Computed values

We ran ωB97M-V//ωB97X-D3(BJ) on the gas-phase dissociation NbCl4(NEtMe) → NbCl4 + NEtMe (remark: not checked against measurements) and found that its 0 K bond dissociation energy is 2.37 eV.
We ran r²SCAN with half a core hole on an O atom (neighbours In at 2.03 Å (which has 5 O), In at 2.04 Å (5 O), In at 2.16 Å (6 O); 3.88 Å from the defect) at an O vacancy (charge 0; the missing O was bonded to 1 In and 2 Ga; nearest metals In at 1.4 Å, Ga at 1.8 Å, Ga at 2.3 Å, In at 3.5 Å and In at 3.5 Å) in amorphous phase of In-Ga-Zn-O with 3:1:1 cation stoichiometry (1 eV broadening, energy scale calibrated to ZnO's measured peak) (remark: such values missed their lab check; a learned potential made the glass; it may ionize in a larger cell) and found that its oxygen K-edge XAS onset (0.25 Mb cross-section threshold) is 530.94 eV, its center of gravity of the O K-edge absorption from 528 to 548 eV is 538.62 eV, its position of the 1st of 3 absorption peaks at the O K edge is 532.8 eV, its energy position of oxygen K-edge XANES peak 2 of 3 is 535.4 eV and its energy of the 3rd of 3 peaks in the O K-edge XAS spectrum is 539.6 eV.
We ran HSE06 on C on N's site next to O on N's site in wurtzite AlN [P63mc] (charge +1, spin 1/2, about C1 symmetry) and found that its summed spin population Σρ(Al) is 0.14 electrons, its summed spin population Σρ(C) is 0.61 electrons, its summed spin population Σρ(N) is 0.25 electrons and its summed spin population Σρ(O) is 0.00 electrons.
We ran HSE06 on r²SCAN geometries on an O atom (bonded to 4 In; to 3 In without the defect; 3.06 Å from the defect) at interstitial H (charge -1; as a hydroxyl; nearest metals In at 2.6 Å, In at 2.7 Å, In at 2.7 Å, In at 2.9 Å and In at 2.9 Å) in glassy In2O3 (remark: such values missed their lab check; a learned potential made the glass; metals trap two of the electrons, and in HSE06 such forms are almost never as stable as charge +1; includes a lasting rearrangement of the glass) and found that its ¹⁷O NMR quadrupolar coupling parameter C_Q is 1.45 MHz.
When TiBr adsorbed on the Al-terminated (110) face of Al3Ti after preadsorption of 5.7 Al(CH3) species per nm² (1.4 nm² cell) is calculated with r²SCAN+rVV10//rev-vdW-DF2 (remark: the same calculation in rev-vdW-DF2 missed its lab check on clean surfaces; the layer rearranges into a lower form than its reference; the search may have missed a lower arrangement of the layer), the ΔEf (vs. Ti(s), HBr(g), H2(g)) is -2.42 eV.
When AlH(CH3)2* → AlH(CH3)* + CH3* on Cp-precovered (2.4 nm⁻²) Al/Ni-terminated NiAl(110) (1.64 nm² cell) is calculated with harmonic transition-state theory on optB88-vdW//rev-vdW-DF2 (remark: the same calculation in rev-vdW-DF2 missed its lab check on clean surfaces' barriers; the search may have missed a lower arrangement of the layer), the log10 of the reverse rate coefficient in s⁻¹ per surface site at 300 °C, for unit coverages of the reacting species is 10.4.
We ran DD-r²SCAN on In on Si's site next to interstitial Ni in diamond cubic Si [Fd-3m] (in its lowest form at each charge) and found that its min eig(Pij), elastic dipole tensor, q = +1, EF − E_VBM = 0 (positive for expansion) is -0.2 eV, its intermediate principal value of the elastic dipole tensor (positive = expansive) for charge state +1, Fermi level at the VBM is 14.0 eV and its elastic dipole tensor, max. principal value (q = +1, EF at VBM, > 0 for expansion) is 17.8 eV.
We ran ωB97X-D3(BJ) on gaseous RhH2(OH)(PF3)3 (remark: a species has a lower, rearranged form) and found that its electric dipole moment is 1.78 D.
When a shorted capacitor of polar (Pca21) Hf0.5Zr0.5O2 (001) between Mo(110) electrodes (8 cation planes thick, ordered alloy, bcc Mo strained to fit the film, single domain, polarization counted from cubic fluorite, with In in place of all the outermost cations and 1/2 O removed for each outermost cation at its top interface) is calculated with r²SCAN+rVV10 (remark: not checked against measurements; an interface reacted), the ΦBn(P↑) − ΦBn(P↓), averaged over both interfaces is -0.37 eV, the energy difference between the two polarisation directions (upward minus downward) is -1.20 J/m² and the first-order offset voltage applied to the top electrode to make Pup and P_down equally stable is 1.41 V.
We ran G0W0@ωB97X-D3(BJ)//ωB97X-D3(BJ) on gaseous Ru(dmbd)(CO) (name: carbonyl(2,3-dimethylbutadiene)ruthenium) (remark: not checked against measurements) and found that its BE of occupied level 13 (levels counted from the highest, degeneracies grouped) is 15.3 eV, its BE of occupied level 14 (levels counted from the highest, degeneracies grouped) is 16.1 eV, its BE of occupied level 15 (levels counted from the highest, degeneracies grouped) is 16.6 eV, its BE of occupied level 16 (levels counted from the highest, degeneracies grouped) is 17.7 eV, its BE of occupied level 17 (levels counted from the highest, degeneracies grouped) is 20.0 eV and its BE of occupied level 18 (levels counted from the highest, degeneracies grouped) is 21.5 eV.
We ran r²SCAN with half a core hole on an O atom (neighbours In at 2.05 Å (which has 6 O), In at 2.08 Å (6 O), In at 2.15 Å (6 O), Zn at 2.49 Å (5 O)) in amorphous phase of In-Ga-Zn-O with 1:1:2 cation stoichiometry (defect-free, quenched sample 5, 1 eV broadening, energy scale calibrated to ZnO's measured peak) (remark: such values missed their lab check; a learned potential made the glass) and found that its oxygen K-edge XAS onset (0.25 Mb cross-section threshold) is 531.43 eV, its center of gravity of the O K-edge absorption from 528 to 548 eV is 538.37 eV, its position of the 1st of 3 absorption peaks at the O K edge is 533.5 eV, its energy position of oxygen K-edge XANES peak 2 of 3 is 537.6 eV and its energy of the 3rd of 3 peaks in the O K-edge XAS spectrum is 540.3 eV.
When a C atom (bonded to 3 H and C; C-C 1.51 Å) of intact adsorbed acetylacetone (enol) on bare diamond(100), with symmetric dimers (2×1) (coverage 0.99 per nm²) is calculated with r²SCAN on r²SCAN+rVV10 geometries (remark: at best metastable, as a reacted form is lower), the ground-state Bader charge of C is -0.02 e, the q_Bader(C) with the core hole (hole charge included) is -1.12 e and the Bader electrons gained by the adsorbate upon core-hole creation (overestimates the charge transfer) is 0.30.
When O vacancy in the vicinity of the a-SiO2/a-Y2O3 interface (0.7 Å into the amorphous Y2O3 from interface 1, total charge 0, reaction: the O vacancy + H2 → 2 H on its cations) is calculated with r2SCAN (remark: one path at one site in one model; the H2 is bound to the site; the start is hardly a minimum; only H's modes are counted; not checked against measurements), the ΔE_ZPE‡ (forward, H) is -0.050 eV, the forward-barrier shift from zero-point motion with deuterium is -0.035 eV, the zero-point shift of the backward barrier, protium is -0.037 eV, the ΔE_ZPE,rev (D) is -0.026 eV, the ΔZPE of reaction for H is -0.012 eV and the zero-point vibrational energy (ZPVE) correction to the energy of reaction, deuterium case is -0.009 eV.
We ran PBEsol on HSE06 geometries on an N dangling bond (backed by two Ga and one Al) (charge -1; 0.7 Å into the Al0.25Ga0.75N from the interface at the N face (000-1) of Al0.25Ga0.75N; nearest its centre are N at 0.0 Å, Si at 1.9 Å and Al at 1.9 Å) in a stack of Si3N4/Al0.25Ga0.75N (polar faces) (remark: atoms' shifts narrowly missed their lab check; one small model of the interface; the defect has rebonded away from its first site) and found that its initial-state N 1s binding energy shift due to the defect, for a single atom 0.0 Å from the defect centre is -0.43 eV, its initial-state Si 2p binding energy shift due to the defect, for a single atom 1.9 Å from the defect centre is -0.36 eV, its initial-state Al 2p binding energy shift due to the defect, for a single atom 1.9 Å from the defect centre is -0.31 eV, its initial-state contribution to the defect-induced Ga 2p binding-energy shift ΔEB, averaged over 2 atoms at a distance of 2.0 Å from the defect center is -0.26 eV, its initial-state N 1s binding energy shift due to the defect, for a single atom 2.7 Å from the defect centre is -0.66 eV and its initial-state contribution to the defect-induced N 1s binding-energy shift ΔEB, averaged over 2 atoms at a distance of 2.8 Å from the defect center is -0.65 eV.
When the band of the bend of OH bonded to Si (mixed with the motion of the slab's own bonds; the 3rd highest in wavenumber of 3 such; one mode per cell) at the reacting site before the step O-H* + Si(nPr)(OMe)3 → O-Si(OMe)3* + C3H8 on a-SiO2 terminated by OH at an areal density of 4.1 nm⁻² (1.5 nm² cell) is calculated with r²SCAN+rVV10 (remark: not checked against measurements; one small patch, and a learned potential made the glass; less sure, as it couples to atoms that were held), the IR intensity per cell with the field normal to the surface is 14 km/mol.
When gaseous InF3(C2H4) (name: (ethylene)trifluoroindium) is calculated with binary-encounter-Bethe (BEB) theory on G0W0 levels//ωB97X-D3(BJ) (remark: not checked against measurements), the electron ionization (EI) cross-section peak energy is 101 eV.